DFT results

compound; space group; case; theory; remark; E_f [eV]
Rb2PdPtO4; Pm; neutral Pt vacancy (VPt), 32-atom supercell, referenced to the pure elements; SevenNet-l3i5 (machine-learned potential); -; 2.57
MnSe; I-4m2; neutral Se vacancy (VSe), 32-atom supercell, Se-rich conditions; r2SCAN meta-GGA; -; 4.15
SrCaIr2Si2; P4mm; neutral Ca vacancy (VCa), 24-atom supercell, referenced to the pure elements; OFR2; doubtful: it includes the strain energy of another functional's geometry; 2.28
BaSnO3; R-3; neutral O vacancy (VO), 40-atom supercell, referenced to the pure elements; DFT-LDA; doubtful: it includes the strain energy of another functional's geometry; 4.51
ScGa2AlN4; Amm2; neutral Al vacancy, 32-atom cell, from the pure elements; DFT (PBEsol); -; 9.04
Ta5Rh; Cmmm; neutral Ta vacancy (VTa) (next to 8 Ta), 36-atom supercell, Ta-rich conditions; DFT (PBEsol); -; 2.97
Ca3Au9Sn2; C2/m; neutral Au vacancy (VAu) (next to 4 Au and 4 Sn), 28-atom supercell, referenced to the pure elements; r2SCAN meta-GGA; -; 0.65
In2Ga2AsSb3; Pm; neutral native As interstitial (As_i), 32-atom supercell, referenced to the pure elements; DFT-LDA; doubtful: it includes the strain energy of another functional's geometry; 1.16